First-principles data

Within HISS, a neutral missing Cu atom (site 3 of 5) in AgCu9 in Cmmm (50-atom cell) is found to have a N(E) within ~0.4 eV of E_F of 0.187 states/eV per atom.
Within HSE06 hybrid DFT, Sn substituting for Te in PtTe2 in P-3m1 (1 in 18) is found to have an energy of substitution of -0.24 eV.
Within r²SCAN+D3(BJ)-ATM, Zr2V3W in R-3m is found to have a N(E) within ~0.4 eV of E_F of 1.349 states/eV per atom.
Substitutional Ge on the Pb site (6-fold site) in minium (red lead) (1 in 12) was studied in DFT (PBEsol), where its energy of substitution equals -2.22 eV.
Substitutional Br on the Te site (6-fold site) in GeAs2Te4 in R-3m (1 in 16) was studied in vdW-DF (remark: doubtful: it includes the strain energy of another functional's geometry), where its energy of substitution equals -0.92 eV.
Within r2SCAN meta-GGA, substitutional Zn on the In site in RhPdCuIn in F-43m (12.5% Zn) is found to have a N(E) within ~0.4 eV of E_F of 0.410 states/eV per atom.
Within DFT (PBEsol), Cs2CdAsH in P2_1/m (remark: doubtful) is found to have a harmonic average of the effective mass of holes over crystal directions of 2.503 m0.
Within BEEF-vdW, La6Ru6ZnCd2 in Immm (remark: doubtful: it includes the strain energy of another functional's geometry) is found to have a ΔE_f of -0.24 eV atom⁻¹.
Nb2SC MAX phase(11-20) in P6_3/mmc (6.5 Å film) was studied in PET-OMat-S (machine-learned potential), where its surface energy per unit area equals 1.84 J/m2.
Within HSE06 hybrid DFT, TiAlV2C4(010) in C2/m (7.4 Å film) is found to have a calculated bandgap of 0.00 eV.
Within HSE06 hybrid DFT, Ta3In2Se6(10-11) in R32 (15.1 Å film) (remark: doubtful: it includes the strain energy of another functional's geometry) is found to have a surface energy per unit area of 0.86 J/m2.
Within r2SCAN meta-GGA, SrLa5Au6(010) in Cmmm (7.9 Å film) is found to have a surface energy per unit area of 0.83 J/m2.
Within r2SCAN meta-GGA, substitutional Ta on the Mg site in akimotoite (magnesium metasilicate) in R-3 (1 in 8) (remark: doubtful) is found to have an energy of substitution of 6.34 eV.
Mn3Ni in P6_3/mmc was studied in MEAM (force field), where its second-order elastic constant C44 equals 43.75 GPa, its Poisson's ratio ν_H in the Hill approximation equals 0.355, its polycrystalline longitudinal elastic wave velocity v_l equals 5.220 km/s, its polycrystalline transverse sound velocity equals 2.472 km/s and its Debye temperature from elastic constants equals 360.7 K.
Ga3AlP2Sb2 in P3m1 was studied in PET-OMAD-S (machine-learned potential) (remark: without LO-TO splitting), where its top zone-centre optical mode equals 402 cm⁻¹.
The (311) surface of TaW in Fd-3m (3.9 Å film) was studied in DFT (PBEsol), where its WF equals 3.88 eV.